Simulation summary

Rb2CoS2 (Ibam), P substituting for S, 25% P by r2SCAN (remark: not the ground state) -> N(E) within ~0.4 eV of E_F 0.230 states/eV per atom, near-E_F spin polarization -3.24 %, total magnetic moment per cell 6.997 Bohr magnetons, maximum local spin moment 2.491 Bohr magnetons
Ti4Cu3Ag3 (No. 38) by HSE06 (remark: not the ground state) -> N(E) within ~0.4 eV of E_F 0.455 states/eV per atom, near-E_F spin polarization -1.55 %, maximum local spin moment 0.893 Bohr magnetons